Calculations on a neutral Na antisite on the Al site in AlCs₂F₆Na (space group Fm-3m) (supercell size: 40 atoms, reference: pure elements) with LDA (remark: doubtful: it includes the strain energy of another functional's geometry) yield a formation energy of 11.0 eV.
With optB88-vdW, we obtain for a neutral Ag antisite on the Cu site in Ag₂Cu (space group P4/mmm) (cell size N_atoms = 24) a density of states within about 0.4 eV of the Fermi level of 0.263 states/eV per atom.
Calculations on Si substituting for As in LiFeAs2O7 (space group C2) (1 in 6) with r2SCAN yield a net spin moment of the cell of 14 μB and a largest spin moment on one atom of 4.117 μB.
Calculations on AsSe₃Sn (space group P6₃mc) with LDA yield a computed band gap of 0.0 eV.
With HSE06, we obtain for the (100) surface of AgCu₅Ni (space group I4mm) (6.6 Å thick film) a computed band gap of 0.0 eV.
With HSE06, we obtain for the (110) surface of rutile-type MoO₂ (6.9 Å thick film) (remark: doubtful: it includes the strain energy of another functional's geometry) a surface energy of 1.2 J/m².
With MACE-MPA-0+D3(BJ) (machine-learned potential), we obtain for Ag₃AsCa₃P₂ (space group P-6) a shear modulus (Hill average) of 43.09 GPa, a Young's modulus (Hill average) of 109.0 GPa, a highest zone-centre vibration of the computed cell of 255.1 cm⁻¹, an energy of mixing from CaAgAs and CaAgP in the P-62m structure of 4.938 meV/atom, a Poisson's ratio (Hill average) of 0.265 and a longitudinal speed of sound in a polycrystal of 4.988 km/s.
Calculations on Li substituting for Ga in IrPdCuGa (space group F-43m) (1 in 8) with r2SCAN yield a lattice constant a of 5.984 Å, a mean distance from the doped site to its 8 nearest neighbours of 2.604 Å and a change in volume per atom of -0.527 %.
Calculations on the (001) surface of Ir₂V (space group I4₁/amd) (17.3 Å thick film) with PBEsol yield a net magnetic moment of 0.1 μB per atom.
Calculations on a neutral Sr vacancy in K2SrCr2O8 (space group R-3m) (52-atom cell) with RS-DDH yield a net spin moment of the cell of 2 μB and a largest spin moment on one atom of 0.188 μB.
With HSE06, we obtain for the (100) surface of BeHgS₂ (space group Pna2₁) (12.8 Å thick film) a surface energy of 0.3 J/m².
Calculations on the (110) surface of SnTa₈ (space group I4/mmm) (13.9 Å thick film) with MACE-MPA-0 (machine-learned potential) yield a surface energy of 2.7 J/m².